First-principles data

Calculations on the gas-phase ion-pair formation e⁻ + MgPhCl → MgPh⁺ + Cl⁻ + e⁻ with B2GP-PLYP-D3(BJ)//ωB97X-D3(BJ) (remark: not checked against measurements) yield a 0 K thermochemical threshold energy of 7.82 eV.
With B2GP-PLYP-D3(BJ)//ωB97X-D3(BJ), we obtain for the gas-phase ion-pair formation e⁻ + Zr(OMe)4(NHMe2) → Zr(OMe)4⁻ + HNMe2⁺ + e⁻ (remark: not checked against measurements) a 0 K thermochemical threshold energy of 9.54 eV.
With PBE0-D3(BJ)//ωB97X-D3(BJ), we obtain for the gas-phase ion-pair formation e⁻ + Mg(EtCp)F → MgF⁺ + EtCp⁻ + e⁻ (remark: not checked against measurements) a 0 K thermochemical threshold energy of 9.69 eV.
Calculations on the gas-phase ion-pair formation e⁻ + AsMe2(tBu) → AsMe(tBu)⁺ + CH3⁻ + e⁻ with r2SCAN-D4//ωB97X-D3(BJ) (remark: not checked against measurements) yield a 0 K thermochemical threshold energy of 9.99 eV.
With B2GP-PLYP-D3(BJ)//ωB97X-D3(BJ), we obtain for the gas-phase dissociative ionization e⁻ + Nb(iPr)F4 → Nb(iPr)F3⁺ + F + 2 e⁻ (remark: not checked against measurements) a 0 K thermochemical threshold energy of 12.49 eV.
With ωB97M-V//ωB97X-D3(BJ), we obtain for the HfCl3(hmds) + e⁻ → HfCl3⁻ + hmds DEA channel in the gas phase (hmds: bis(trimethylsilyl)amido) (remark: not checked against measurements) a 0 K thermochemical threshold energy of 3.72 eV.
With ωB97M-V//ωB97X-D3(BJ), we obtain for the gas-phase dissociative electron attachment e⁻ + NbCl4(OtBu) → NbCl3(OtBu)⁻ + Cl (remark: not checked against measurements) a 0 K thermochemical threshold energy of 1.17 eV.
With r2SCAN-D4//ωB97X-D3(BJ), we obtain for the gas-phase dissociative ionization e⁻ + SbMe2(NEt2) → SbMe2⁺ + NEt2 + 2 e⁻ (remark: not checked against measurements) a 0 K thermochemical threshold energy of 9.53 eV.
With CCSD(T)//ωB97X-D3(BJ), we obtain for the gas-phase ion-pair formation e⁻ + BMe2(StBu) → BMe2⁺ + StBu⁻ + e⁻ (remark: not checked against measurements) a 0 K thermochemical threshold energy of 8.53 eV.
Calculations on the gas-phase dissociative electron attachment e⁻ + NbF4(OtBu) → NbF4 + OtBu⁻ with B2GP-PLYP-D3(BJ)//ωB97X-D3(BJ) (remark: not checked against measurements) yield a 0 K thermochemical threshold energy of 2.48 eV.
Calculations on the gas-phase dissociative electron attachment e⁻ + WCl2Br3 → WClBr3⁻ + Cl with CCSD(T)//ωB97X-D3(BJ) (remark: not checked against measurements; a large triples correction) yield a 0 K thermochemical threshold energy of 0.29 eV.